Compound	Case	Theory	Remark	Integrated IR absorption intensity per cell, summed over both in-plane polarisations [km/mol]
α-cristobalite SiO₂(101) surface with 4.9 single silanol groups per nm²	band of the umbrella of CH3 bonded to Ga (2 modes per cell) at the reacting site after the step Hf-O-H* + GaMe3 → Hf-O-GaMe2* + CH4 (earlier: HfCl4 binds at O-H and loses Cl as HCl, then H2O replaces the grafted group's Cl with OH, releasing HCl (three times)), cell area 1.6 nm²	DFT (PBEsol)	not checked against measurements; the product may have lower forms; rough, from few k-points	17